First-principles data

manganese indium iron oxide (MnInFeO4) [No. 74]; r²SCAN; largest local spin magnetic moment μ_spin: 4.410 Bohr magnetons
Ba2Co2CrF12 [P-1]; r²SCAN; largest local spin magnetic moment μ_spin: 3.010 Bohr magnetons
Fe2Co4InAl intermetallic [No. 166], (0001) biaxial strain, ε = +1.2%; GGA-PBE; largest local spin magnetic moment μ_spin: 2.783 Bohr magnetons; energy difference ΔE with respect to the unstrained lattice: 3.896 meV per atom; average in-plane normal stress (+ tensile, − compressive): 4.048 GPa
MnCoOS [No. 8]; GGA-PBE; largest local spin magnetic moment μ_spin: 4.060 Bohr magnetons
cesium manganese sulfide (Cs2MnS2) [No. 72]; DFT-LDA; largest local spin magnetic moment μ_spin: 4.423 Bohr magnetons
NaNiAsO4 [No. 148]; r²SCAN; largest local spin magnetic moment μ_spin: 1.690 Bohr magnetons
copper indium oxide (CuIn2O4) [No. 227]; HSEsol; largest local spin magnetic moment μ_spin: 0.612 Bohr magnetons
nickel aluminum oxide (Ni2AlO4) [No. 227]; PBE+U; largest local spin magnetic moment μ_spin: 1.640 Bohr magnetons
CrVO3 [R3c], +4.5% shear strain between [1-100] and [11-20]; HSEsol; largest local spin magnetic moment μ_spin: 2.387 Bohr magnetons
CsCrCl3 (cesium chromium trichloride) [No. 194], same cell size and shape as CsCuCl3; HSE; largest local spin magnetic moment μ_spin: 3.781 Bohr magnetons; vs experiment: unstrained CsCrCl3 (phase not stated): ordered moment = 3.2 μB (for Cr, neutron diffraction)
ordered VSe1.5Te0.5, two-dimensional crystal, same cell size and shape as Mo2Se3Te; HSE (remark: doubtful: the run may have ended in a false, metastable or unconverged electronic or spin state); largest local spin magnetic moment μ_spin: 1.488 Bohr magnetons
SrMn2B2O6 [No. 121]; r²SCAN; largest local spin magnetic moment μ_spin: 4.500 Bohr magnetons
strontium cobalt ruthenium oxide (Sr3CoRuO6) [No. 15]; PBE+U; largest local spin magnetic moment μ_spin: 2.720 Bohr magnetons
Li4Ti5V3O16 [Cm]; r²SCAN; largest local spin magnetic moment μ_spin: 2.230 Bohr magnetons
Pb5ZrCr4O15 [Cmm2]; r²SCAN; largest local spin magnetic moment μ_spin: 2.800 Bohr magnetons
Mn5B2As [No. 140]; GGA-PBE; largest local spin magnetic moment μ_spin: 1.960 Bohr magnetons
rubidium cadmium cobalt fluoride (RbCdCoF6) [No. 74]; r²SCAN; largest local spin magnetic moment μ_spin: 3.200 Bohr magnetons
cesium molybdenum indium fluoride (CsMoIn2F6) [No. 225]; GGA-PBE; largest local spin magnetic moment μ_spin: 1.628 Bohr magnetons
ordered MnS0.8Se0.2 [No. 160], same cell size and shape as Cd5S4Se; LAK; largest local spin magnetic moment μ_spin: 4.534 Bohr magnetons
copper gallium vanadium selenide (Cu2GaVSe4) [No. 82]; PBE+U; largest local spin magnetic moment μ_spin: 1.931 Bohr magnetons
PdNi2Sn2 intermetallic [No. 51]; GGA-PBE; largest local spin magnetic moment μ_spin: 0.000 Bohr magnetons
ordered MnSe0.5Te0.5 [No. 160], alternating spin-up and spin-down (10-10) planes; HSEsol; largest local spin magnetic moment μ_spin: 4.264 Bohr magnetons
potassium sodium nickel oxide (KNa7Ni2O6) [No. 12]; PBE+U; largest local spin magnetic moment μ_spin: 1.630 Bohr magnetons
calcium nickel tin oxide (CaNi2SnO6) [No. 38]; PBE+U; largest local spin magnetic moment μ_spin: 1.440 Bohr magnetons